{"formula": "h-BN", "case": "nitrogen-boron pair (N_B–B_N), at the measured lattice, charge 0, atom: B with 2 N at 1.41 to 1.45 Å and 1 B at 1.67 Å, 1.6 Å from the defect", "xc": "r²SCAN", "remark": "the vacancy's electrons may be shared out unevenly", "Bader charge of B (ground state) [e]": 1.40, "change in the Bader charge of B (from the perfect crystal) [e]": -0.82}
{"formula": "the gas-phase ligand exchange GeCl4 + Ga(CH3)3 → GeCl3CH3 + Ga(CH3)2Cl", "xc": "ωB97X-D3(BJ)", "reaction entropy at 298 K and 1 bar [J/(mol K)]": 13.2, "zero-point contribution to the reaction enthalpy [kJ/mol]": 4.8}
{"formula": "As monovacancy near the interface of Al₂O₃-capped, Ga-terminated GaAs(001)", "case": "4.7 Å into the GaAs from interface 1, the upper cation-terminated (001) face of GaAs against Al2O3, at a site bonded to 4 Ga, Fermi level at the VBM of GaAs, against grey As", "xc": "HSE06", "remark": "one site in one model; a nearby site is lower; a lower state of another sort isn't counted; not checked against measurements", "formation energy (charge +3) [eV]": 3.21}
{"formula": "short-circuited Ru(0001)/ZrO₂(111)/Ru(0001) capacitor with a polar Pca2_1 film", "case": "6 cation planes thick, hcp Ru strained to fit the film, abrupt single-domain model, polarization counted from cubic fluorite, with 1 O removed for each outermost cation at its top interface, polarized toward the top interface", "xc": "r2SCAN+rVV10", "remark": "not checked against measurements", "out-of-plane zero-field polarization of the structure in the film's middle (counted from cubic fluorite) [μC/cm²]": 26.7, "electric displacement field in the film's middle [μC/cm²]": 25.6, "out-of-plane strain in the film's middle (relative to the bulk at the same in-plane lattice) [%]": 0.3, "mean out-of-plane polar cation-anion offset in the bulk [Å]": 0.17}
{"formula": "α-Ge", "case": "antimony-aluminum pair (Sb_Ge–Al_Ge), at the measured lattice, charge 0, C3v symmetry, local vibrational mode: the 2nd highest of 2, mainly a stretch of Sb-Al", "xc": "RPBE", "harmonic wavenumber (64-site cell, one k-point) [cm-1]": 329}
{"formula": "alpha-MoTe₂", "case": "gadolinium atom occupying a molybdenum lattice site", "xc": "r2SCAN+rVV10 with HSE06 band edges", "remark": "a charge may not be stable; this method missed its lab check", "lowest stable charge [e]": -3}
{"formula": "Mo", "sg": "Im3̄m, No. 229", "case": "gallium as a solute on the (110) face, Ga line density of one atom per 8.1 Å of ledge, unreconstructed vicinal (5 4 1̄) face with ledges along [11̄1] and terraces 11.5 Å across", "xc": "RPBE on rescaled PBEsol geometries", "remark": "the same calculation in r2SCAN+rVV10 missed its lab check", "binding energy to the step (from its best terrace site to its best step site, positive if it gathers at steps) [eV]": 0.18, "change in the step energy per length (on moving the Ga from the terrace to the step) [meV/Å]": -22, "log10 of the ratio of its best step site's occupancy to its best terrace site's (dilute Boltzmann estimate at 25 °C)": 3.1, "log10 of the ratio of its best step site's occupancy to its best terrace site's (dilute Boltzmann estimate at 200 °C)": 2.0, "log10 of the ratio of its best step site's occupancy to its best terrace site's (dilute Boltzmann estimate at 400 °C)": 1.4}
{"formula": "sinoite (Si₂N₂O)", "case": "hydrogen-vacancy pair (Hᵢ–V_O), charge +1, atom: Si with 3 N at 1.69 Å and 1 H at 1.70 Å, 1.7 Å from the defect", "xc": "r2SCAN ΔSCF", "remark": "such values missed their lab check; the H fills the vacancy; the frozen core may make Si's shifts 10 to 20% too large", "core-level Si 2p binding-energy shift (relative to the perfect crystal) [eV]": 0.81, "initial-state part of the Si 2p shift (relative to the perfect crystal) [eV]": 1.18, "final-state (screening) part of the Si 2p shift (relative to the perfect crystal) [eV]": -0.37}